Within r²SCAN, monoclinic aluminum titanium oxide (Al2TiO5) (C2/c) (no spin) is found to have a calculated density of 4.02 g/cm3 and an energy of cohesion of 6.52 eV per atom. As measured, Al2TiO5 (tielite (pseudobrookite type), Cmcm) has a density of 3.73 g/cm³. monoclinic AgGeSiTe4 (C2/m) was studied in r2SCAN+rVV10, where its calculated density equals 5.56 g/cm3, its decomposition energy ΔEd (compound minus competing phases) equals 9 meV/atom, its energy of cohesion equals 3.22 eV per atom and its DOS at the Fermi level equals 0.07 per eV per atom. Within GGA-PBEsol, trigonal GeMn6SiTi4 (P-3m1) is found to have a heat of formation of -0.46 eV per atom. monoclinic Au5BO4 (C2/c) was studied in r²SCAN, where its calculated density equals 11.23 g/cm3, its decomposition energy ΔEd (compound minus competing phases) equals 166 meV/atom and its energy of cohesion equals 4.00 eV per atom.